| crystal | space group | case | functional | remark | substitution energy E_sub [eV] |
|---|---|---|---|---|---|
| rhombohedral PtTe | R-3m | Ru replacing Pt, 1 out of 14 | r2SCAN+rVV10 | doubtful | 1.42 |
| monoclinic ordered In0.75Ga0.25As | Pm | P replacing As (site 4 of 4), 1 out of 16 | HSE | doubtful: it includes the strain energy of another functional's geometry | 0.05 |
| CoAsS | P213 | Se substituting for As, 1 in 8 | DFT-LDA | doubtful: it includes the strain energy of another functional's geometry | 0.53 |
| Tl5F3Br2 | C2/m | Cl substituting for F (4-fold site), 1 in 9 | GGA-PBEsol | - | 1.38 |
| rhombohedral TaLaCa2O6 | R-3 | Zr replacing Ta, 1 out of 7 | r2SCAN+D3(BJ)-ATM | - | 1.87 |
| tetragonal Pd5ScTe | P4/mmm | Br replacing Te, 1 out of 4 | MACE-MPA-0 (machine-learned potential) | - | 1.13 |
| D022 TaPd3 | I4/mmm | Cd substituting for Ta, 1 in 9 | HSE | doubtful: it includes the strain energy of another functional's geometry | 0.79 |
| cubic SnCa6O8 | Fm-3m | Ga replacing Sn, 1 out of 4 | r²SCAN | - | 2.28 |
| ZrTiSn2Se8 | P3m1 | Pb substituting for Sn (site 2 of 2), 1 in 6 | HSE06+D3(BJ) | doubtful: it includes the strain energy of another functional's geometry | 1.35 |
| rhombohedral HgCd3S3Se | R3m | Bi replacing Hg, 1 out of 4 | r²SCAN | doubtful: two programs disagree under PBEsol | 1.10 |
| tetragonal ordered Mg0.5Zn0.5Zr2 | P4/mmm | Hf replacing Zr (next to 4 Mg and 8 Zr), 1 out of 16 | r²SCAN | doubtful: it relaxed to a cell whose proportions differ from the given one's by over 8% | 0.09 |
| Rh3Te8 | R-3 | Se substituting for Te (4-fold site), 1 in 24 | r2SCAN+rVV10 | doubtful: it includes the strain energy of another functional's geometry | 0.17 |